CoMnFeS4 (space group P4122) was studied in r2SCAN, where its d ln M/d ln V equals 0.88 and its modulus of hydrostatic compression equals 69.4 GPa.